First-principles data

Pd3Te2 in P-42_1m, No. 113 by the RPA on formation and cohesion (on r2SCAN's orbitals) => atomisation energy per atom within the random phase approximation (RPA) 3.33 eV per atom, compound formation energy from RPA total energies -0.30 eV per atom
pyrite-type CoTe2 by the RPA on formation and cohesion (on r2SCAN's orbitals) => atomisation energy per atom within the random phase approximation (RPA) 3.06 eV per atom; vs lab value: CoTe2 (marcasite, Pnnm): cohesive energy = 3.1 eV per atom (atomization enthalpy at 298 K, emf cell)
PtSi4Zr4 in Amm2, No. 38 by the RPA on formation and cohesion (on r2SCAN's orbitals) => atomisation energy per atom within the random phase approximation (RPA) 6.24 eV per atom
zinc-blende GaP by the RPA on formation and cohesion (on r2SCAN's orbitals) => atomisation energy per atom within the random phase approximation (RPA) 3.56 eV per atom, compound formation energy from RPA total energies -0.53 eV per atom; vs lab value: cohesive energy = 3.61 eV per atom (heats of formation), formation enthalpy = -24.9 kcal/mol (sphalerite, 298 K, from cell with black phosphorus, emf)
As3ScSrZr in P2_1/m, No. 11 by the RPA on formation and cohesion (on r2SCAN's orbitals) => atomisation energy per atom within the random phase approximation (RPA) 4.62 eV per atom
Mg3SeTe2 in Cc, No. 9 by the RPA on formation and cohesion (on r2SCAN's orbitals) => atomisation energy per atom within the random phase approximation (RPA) 3.05 eV per atom, compound formation energy from RPA total energies -1.23 eV per atom
Sc4SnO in C2/c by the RPA on formation and cohesion (on r2SCAN's orbitals) => atomisation energy per atom within the random phase approximation (RPA) 4.86 eV per atom
Zr3N in P6322 by the RPA on formation and cohesion (on r2SCAN's orbitals) => atomisation energy per atom within the random phase approximation (RPA) 6.62 eV per atom
AlB2-type TaB2 in P6/mmm by the RPA on formation and cohesion (on r2SCAN's orbitals) => atomisation energy per atom within the random phase approximation (RPA) 7.08 eV per atom, compound formation energy from RPA total energies -0.66 eV per atom; vs lab value: cohesive energy = 7.37 eV per atom (hexagonal, atomization energy from thermochemical data at 298 K), formation enthalpy = -50 kcal/mol, or -0.723 eV/atom (298 K)
Al2Co in Fddd, No. 70 by the RPA on formation and cohesion (on r2SCAN's orbitals) => atomisation energy per atom within the random phase approximation (RPA) 3.94 eV per atom
BC2Sr in C2/m, No. 12 by the RPA on formation and cohesion (on r2SCAN's orbitals) => atomisation energy per atom within the random phase approximation (RPA) 5.63 eV per atom, compound formation energy from RPA total energies -0.30 eV per atom
YCoSi2 in P21/m by the RPA on formation and cohesion (on r2SCAN's orbitals) => atomisation energy per atom within the random phase approximation (RPA) 5.07 eV per atom